Calculated properties

At the r2SCAN meta-GGA level, SrMgCdSbBi (space group No. 8) shows a unit cell dimension a of 8.271 Å, a unit-cell parameter b of 4.777 Å, a unit-cell parameter c of 7.938 Å, a mass per unit volume of 5.878 g/cm3, an average distance from each atom to its closest neighbor of 3.014 Å and a Mg–neighbour distance averaged over the 4 closest atoms of 2.932 Å.

According to HSE06 hybrid DFT, Y$_4$AgIn (space group No. 123) has a D(E) averaged from about 0.4 eV below to about 0.4 eV above E$_F$ of 0.974 states/eV per atom.

At the TM level, a neutral Ti$_\text{Ge}$ center in Ti$_3$Ta$_2$Ge$_3$ (space group No. 193) (32 atoms per supercell) shows a D(E) averaged from about 0.4 eV below to about 0.4 eV above E$_F$ of 0.717 states/eV per atom.

At the DFT (PBEsol) level, a neutral V$_\text{Se}$ center in Pb$_7$S$_5$Se$_2$ (space group No. 139) (28 atoms per supercell) shows a mean outward NN displacement Δr around the defect of -0.018 Å and a displacement d$_{max}$ of the most displaced host atom of 0.513 Å.